InGaPSb (space group P3m1), +4.5% shear strain between [0001] and [1-100] by r2SCAN (remark: without LO-TO splitting) => highest zone-center phonon 329 cm-1
Sn3Ge3Pb2 (space group R3m) by HSE06 => volume 31.9 Å³/atom
LiSr2AsO (space group P4/mmm) by HSE12s => calculated smallest direct gap 0.509 eV, hole mass (harmonic mean over directions) 0.201 m_e
MgZnCdSeTe2 (space group C2) by PBEsol => bulk modulus 45 GPa
YZrAl (space group P4/nmm) by r2SCAN => volume 25.0 Å³/atom
LaYMo2N6 (space group Pm), +1.2% uniaxial strain along [001] by MACE-MPA-0+D3(BJ) (machine-learned potential) => energy relative to the unstrained cell 0.583 meV/atom, uniaxial stress, positive in tension 0.978 GPa
ZnV2O6 (space group C2), -1.5% biaxial strain in the (100) plane by PBEsol (remark: doubtful) => lattice constant a 9.382 Å, longest distance from O to its first shell of neighbours 2.006 Å
GeAs2Te4 (space group R-3m) by r²SCAN+rVV10 => volume 27.7 Å³/atom